First-principles data

Within DFT-LDA, a Sb-for-S substitution (Sb$_\text{S}$) in BeCdSSe (R3m) (1 in 7) (remark: doubtful) is found to have a net spin magnetisation per cell of 0.361 μB and a maximum spin magnetic moment on a single atom of 0.041 μB.
Within PBE+D3(BJ), an isolated sheet of Ti$_3$SnSe$_8$ (P$\bar{3}$m1) (2 layers) is found to have an energy of cleavage of 0.50 J/m^2.